First-principles data

Ge at a substitutional site neighboring C in an interstitial position in c-Si (charge -1, spin 1/2, about Cs symmetry, nucleus: Si with 1 C at 1.76 Å and 2 Si at 2.28 Å, with the most spin) was studied in r2SCAN on HSE06 geometries (remark: the isotropic part lacks core polarization), where its ²⁹Si Fermi contact term equals -152 MHz and its axial spin-dipolar term b of the ²⁹Si A-tensor (A∥ = a<sub>iso</sub> + 2b) equals -42.0 MHz.